At the r²SCAN level, MoGe2 [Pnma] shows a L* value of 75, an a* coordinate in CIELAB color space of -1, a b* coordinate in CIELAB colour space of -2 and a chroma in the CIE L*a*b* colour space of 2.
At the r²SCAN level, Ag2Zn4Ga5 [C2/m] shows a number of electrons in occupied 4p states per Ga atom of 2.5 and a gallium 4p band centre (filled states only, Fermi level at zero) of -3.99 eV.
Experimentally, Na3(NO3)(SO4)·H2O (P21/m) has a density of 2.2 g/cm³ (darapskite, measured specific gravity). According to r2SCAN+rVV10, darapskite (Na3(NO3)(SO4)·H2O) has an E above hull of 4 meV atom⁻¹, an atomisation energy per atom of 4.08 eV per atom and a density of 2.28 g/cm^3.
According to r2SCAN+rVV10, C9H20O4S2 [P-1] has an E above hull of 111 meV atom⁻¹, an atomisation energy per atom of 4.18 eV per atom and a density of 1.48 g/cm^3.
At the r²SCAN level, Ta6IrSb [Pm-3] shows a N(E_F) including spin-orbit coupling of 0.33 per eV per atom.
At the r2SCAN+rVV10 level, Rb2KTl3Cl6 [C2/m] shows a calculated lowest direct energy gap with spin–orbit effects of 3.79 eV.
According to r²SCAN, Cm6OsO12 [R-3] has a net magnetic moment of 0.00 μB per formula unit.
According to r²SCAN, Hf2Ga3Al [Cmmm] has a number of electrons in occupied 5d states per Hf atom of 3.3, a hafnium 5d band centre (filled states only, Fermi level at zero) of -2.48 eV, a number of electrons in occupied 4s states per Ga atom of 1.0, a gallium 4s band centre (filled states only, Fermi level at zero) of -6.88 eV, a number of electrons in occupied 4p states per Ga atom of 2.1 and a gallium 4p band centre (filled states only, Fermi level at zero) of -3.61 eV.
At the r²SCAN level, Ni3Bi2S2 [R-3m] shows a ρ × λ (worst axis) of 14.6 ×10⁻¹⁶ Ω m².
At the r²SCAN level, Zr3CoN [Cmcm] shows an average spin moment m_s per Co site including the moments it induces of 0.76 Bohr magnetons.
At the r²SCAN level, Sc4Cu3Au2 [C2/m] shows an unscreened free-carrier plasma energy ħω_p of 3.66 eV, a minimum unscreened plasma energy over polarizations of 3.27 eV, a lowest plasmon excitation energy of 12.03 eV, a localized surface plasmon resonance quality factor −ε_1/ε_2 at 633 nm of 0.35, a solar-weighted absorptance of an optically thick sample of 43 % and a visible light transmittance of a 10 nm film of 39 %.
According to r²SCAN, CuMg2TeO6 [P1] has a formation enthalpy of -1.8 eV per atom.
At the r2SCAN+U level, Na2MgNiF6 [P21/c] shows a Mg–F nearest-neighbor distance of 1.98 angstrom, a Ni–F nearest-neighbor distance of 2.01 angstrom and a Na–F nearest-neighbor distance of 2.27 angstrom.
At the r²SCAN level, NbNi9As2 [P4/mmm] shows a niobium electric field gradient (V_zz) of 2.30 ×10²¹ V/m², a Nb-site field-gradient asymmetry parameter of 0.00, a size of the Nb NMR quadrupolar coupling C_Q of 17.8 MHz, a highest NQR transition frequency for Nb of 2.97 MHz, an arsenic electric field gradient (V_zz) of 1.43 ×10²¹ V/m² and an As-site field-gradient asymmetry parameter of 0.00.
According to r2SCAN+U, RbFeTeO6 [P312] has a number of electrons in occupied 4p states per Rb atom of 6.0, an occupied Rb 4p band centre relative to the VBM of -7.51 eV, a number of electrons in occupied 3d states per Fe atom of 5.6, an occupied Fe 3d band centre relative to the VBM of -4.87 eV, a number of electrons in occupied 5s states per Te atom of 0.7 and an occupied Te 5s band centre relative to the VBM of -8.69 eV.
According to r²SCAN, Sc4Rh2Cu3 [C2/m] has a N(E_F) of 0.54 per eV per atom.
At the r²SCAN level, Y5As4P [I4/m] shows an average Bader charge of Y of 1.84 e, an average Bader charge of As of -1.82 e and an average Bader charge of P of -1.89 e.
At the r2SCAN+rVV10 level, OsBr4 [Pbca] shows an elastic constant C44 of 6.7 GPa, an elastic constant C55 of 11.6 GPa and an elastic constant C66 of 10.2 GPa.
At the r²SCAN level, LaMg2Sn2 [I4/mmm] shows a La 5d contribution to N(E_F) in states per eV per La atom of 0.95, a La 4f contribution to N(E_F) in states per eV per La atom of 0.15, a Sn 5s contribution to N(E_F) in states per eV per Sn atom of 0.058 and a Sn 5p contribution to N(E_F) in states per eV per Sn atom of 0.40.
At the r²SCAN level, MnNiPtZn [I-4m2] shows a ρ × λ (worst axis) of 28.0 ×10⁻¹⁶ Ω m².
At the r²SCAN level, Ca2Pt4Ge3Bi [P-4m2] shows an average Bader charge of Ca of 1.47 e, an average Bader charge of Pt of -1.06 e, an average Bader charge of Ge of 0.30 e and an average Bader charge of Bi of 0.38 e.
According to r²SCAN, Pt6AlSn [P4/mmm] has an average Bader charge of Pt of -0.56 e, an average Bader charge of Al of 2.17 e and an average Bader charge of Sn of 1.22 e.
According to r2SCAN+SOC, YAc3P2N6 [P-3m1] has a spin splitting ΔE_VB of 0.00 meV, a linear spin-splitting coefficient for holes of 0.00 eV Å, a conduction-band spin splitting Δ_c of 0.00 meV and a spin-splitting coefficient α_CB of 0.00 eV Å.
According to r²SCAN, PtInGe [P4/nmm] has a K_0 of 116 GPa.